Computed values

1. RhCu (space group P-6m2), -2% (0001) biaxial strain: PBEsol out-of-plane strain ε⊥ for the (0001) orientation 1.487 %
2. RuIr (space group P-6m2), -1% biaxial strain in the (0001) plane: PBEsol out-of-plane strain ε⊥ for the (0001) orientation 0.561 %
3. MnRuO3 (space group R3c), -2% (0001) biaxial strain: PBE out-of-plane strain ε⊥ for the (0001) orientation 2.444 %
4. Mo3CrN4 (space group P-6m2), -0.8% (0001) biaxial strain: PBEsol out-of-plane strain ε⊥ for the (0001) orientation 0.416 %
5. Al2PSb (space group R3m), +1% biaxial strain in the (0001) plane: PBE out-of-plane strain ε⊥ for the (0001) orientation -0.485 %
6. Ge2Sc2Te5 (space group P-3m1), +2.4% (0001) biaxial strain: rVV10 out-of-plane strain ε⊥ for the (0001) orientation -1.849 %
7. Sn2Si3CGe4 (space group R3m), +1.5% (0001) biaxial strain: PBE out-of-plane strain ε⊥ for the (0001) orientation -0.616 %
8. SnSi3 (space group P3m1), +1.6% biaxial strain in the (0001) plane: PBE out-of-plane strain ε⊥ for the (0001) orientation -0.532 %
9. Ga3AlAs2Sb2 (space group R3m), +1.5% (0001) biaxial strain: PBE out-of-plane strain ε⊥ for the (0001) orientation -0.719 %
10. InGaS3 (space group R32), -0.8% (0001) biaxial strain: PBEsol out-of-plane strain ε⊥ for the (0001) orientation 0.654 %
11. TaMnB4 (space group R3m), +2% biaxial strain in the (0001) plane: PBEsol out-of-plane strain ε⊥ for the (0001) orientation -0.992 %
12. Cu2InGaO4 (space group P-3m1), +1.2% (0001) biaxial strain: PBEsol out-of-plane strain ε⊥ for the (0001) orientation -0.646 %
13. Ga2S3 (digallium trisulfide) (space group R-3c), +3.6% (0001) biaxial strain: PBE out-of-plane strain ε⊥ for the (0001) orientation -2.176 %
14. Pt3Pd3GeSi2 (space group P-62m), +2.4% (0001) biaxial strain: r2SCAN out-of-plane strain ε⊥ for the (0001) orientation -3.837 %
15. Mg2AsCl (space group P3m1), +1.2% (0001) biaxial strain: PBEsol out-of-plane strain ε⊥ for the (0001) orientation -0.626 %
16. 2H-carborundum (space group P63mc), +1.5% (0001) biaxial strain: PBEsol out-of-plane strain ε⊥ for the (0001) orientation -0.305 %
17. TaGe2Sb (space group R3m), +3% (0001) biaxial strain: r2SCAN out-of-plane strain ε⊥ for the (0001) orientation -1.584 %
18. Mo6InS8 Chevrel phase, -2.25% (0001) biaxial strain: PBEsol out-of-plane strain ε⊥ for the (0001) orientation 3.118 %
19. InGaP2 (space group P3m1), +1.5% (0001) biaxial strain: PBE out-of-plane strain ε⊥ for the (0001) orientation -0.598 %
20. Nb2CAs MAX phase (space group P63/mmc), +1.2% biaxial strain in the (0001) plane: r2SCAN out-of-plane strain ε⊥ for the (0001) orientation -0.941 %
21. MoSiC2 (space group P3m1), +1.6% (0001) biaxial strain: PBE out-of-plane strain ε⊥ for the (0001) orientation -0.854 %
22. SnMoS2Se2 (space group P-6m2), +2% (0001) biaxial strain: rev-vdW-DF2 out-of-plane strain ε⊥ for the (0001) orientation -1.021 %
23. TaW2MoS8 (space group P-6m2), +0.5% (0001) biaxial strain: PBE+D3(BJ) out-of-plane strain ε⊥ for the (0001) orientation -0.139 %
24. Na2TaNbO6 (space group R3), -1% (0001) biaxial strain: r2SCAN out-of-plane strain ε⊥ for the (0001) orientation 0.753 %